First-principles data

A Li-on-Ni substitution in Mn-Fe-Pt-Ni compound MnFePtNi in Imm2 (1 out of 8) was studied in r²SCAN, where its electronic DOS in a window of about ±0.4 eV centered on the Fermi energy equals 0.890 states/eV per atom, its DOS spin polarization near E$_F$ equals -2.84 %, its total spin magnetic moment of the cell equals 0.407 μ_B and its maximum local spin moment equals 3.643 μ_B.
the Pd-Au-Zn compound Pd$_2$AuZn$_3$ in P4/mmm was studied in PET-OMat-S (machine-learned potential), where its Voigt–Reuss–Hill shear modulus equals 32.44 GPa, its E$_{VRH}$ equals 89.62 GPa, its C11 equals 164.4 GPa, its C12 equals 99.20 GPa, its C13 equals 117.4 GPa and its C33 equals 136.1 GPa.